Simulation summary

Crystal; Symmetry; System; Theory; Result
Sr2H3I; P-3m1; (0001) surface, ending in half a plane of I over Sr; r2SCAN meta-GGA; "onset of empty surface states below the bulk CB edge 0.31 eV; azimuthally averaged tensile surface stress 0.2 N/m"
LaCuSe2; P21/c; F on Se's site, site 4e at 0.09 0.72 0.5; r2SCAN with HSE06 band edges; "(+/0) CTL above the VBM 1.71 eV; (+/0) CTL below the CBM 0.02 eV"